film of Sr on β-Ga2O3(001) / r2SCAN meta-GGA / specific interface energy γi: -4.86 J/m2
tetragonal InGaSb2(112) [zincblende (110)] deposited on chalcopyrite AgAlTe2(110), lattice match 2 / r²SCAN+rVV10 with HSE06 band edges (remark: not checked against measurements) / VBO (InGaSb2 relative to AgAlTe2): 0.93 eV / CBO (InGaSb2 relative to AgAlTe2): -0.92 eV
film of GdB2 on 4H-SiC(0001) / r²SCAN with HSE06 band edges (remark: this method failed its lab check; 4f levels left out) / n-type Schottky barrier: 1.40 eV / p-type Schottky barrier: 1.74 eV
monolayer ZrS2 on 1T-TaSe2 / r²SCAN+rVV10 with HSE06 band edges (remark: this method failed a lab check: a barrier's change between two contacts, against spectra) / n-type Schottky barrier: 0.287 eV / p-type Schottky barrier: 1.699 eV
interfacial Sn_In in TiN(001)/InP(001), areal density 1.43 × 10¹⁴ cm⁻² / HSE06 hybrid DFT (remark: the Fermi level reaches a band edge; a coarse k-mesh; an idealized interface; the same calculation in r2SCAN failed its lab check on Si and Ge) / change in electron barrier height upon doping: 0.10 eV
fcc Cu(110) covered by c-BN(110) / r²SCAN+rVV10 (remark: this method missed its lab check) / film material's bulk static relative permittivity normal to the interface: 6.94 / bulk ε∞,zz of the film material (z along the film normal): 4.47
Ag(111)/MoSi2(110) interface / r²SCAN+rVV10 / work of interfacial separation per unit area: 2.16 J/m2 / work of adhesion (capped at twice the metal surface energy): 2.16 J/m2 / equilibrium contact angle: 42 degrees / interlayer distance at the interface: 2.38 Å
Ag(001)/Sr-terminated SrHfO3(101) interface / r²SCAN+rVV10 with HSE06 band edges / n-type Schottky barrier: 2.79 eV
orthorhombic GeAsSe(001) deposited on monoclinic HfZrO4(001) [ferroelectric hafnia (100)] / r²SCAN+rVV10 with HSE06 band edges / VBO (GeAsSe relative to HfZrO4): 1.86 eV / CBO (GeAsSe relative to HfZrO4): -1.58 eV
P63/mmc PtSb(10-10) on Cmcm Al2TiO5(011) / r²SCAN+rVV10 with HSE06 band edges (remark: this method failed a lab check: a barrier's change between two metals on one substrate) / n-type Schottky barrier: 1.80 eV / p-type Schottky barrier: 2.93 eV
antiperovskite Sr3BiN(110) deposited on rhombohedral NdAlO3(11-20) / r²SCAN+rVV10 with HSE06 band edges (remark: 4f levels left out) / VBO (Sr3BiN relative to NdAlO3): 5.15 eV / CBO (Sr3BiN relative to NdAlO3): 0.20 eV
cubic ZrO2(110) deposited on trigonal SrMg2As2(10-11) / r²SCAN+rVV10 with HSE06 band edges / VBO (ZrO2 relative to SrMg2As2): -3.60 eV / CBO (ZrO2 relative to SrMg2As2): -0.46 eV
orthorhombic TlI(010) covered by tetragonal MgF2(100) / r²SCAN+rVV10 / interface separation energy: 0.25 J/m2 / shortest film–substrate distance: 2.76 Å / interface dipole: 0.29 eV
Pnma PtGe(011) on P-3m1 TiS2(0001) / r²SCAN+rVV10 with HSE06 band edges (remark: this method failed a lab check: a barrier's change between two metals on one substrate) / n-type Schottky barrier: 0.25 eV / p-type Schottky barrier: 0.36 eV
CsCl-type LiTl(110) contact to orthorhombic LaScO3(001) / r²SCAN+rVV10 with HSE06 band edges (remark: this method failed a lab check: a barrier's change between two metals on one substrate) / n-type Schottky barrier: 2.16 eV / p-type Schottky barrier: 3.67 eV
In(101)/baddeleyite-type HfO2(−111) interface / r²SCAN+rVV10 with HSE06 band edges / n-type Schottky barrier: 1.56 eV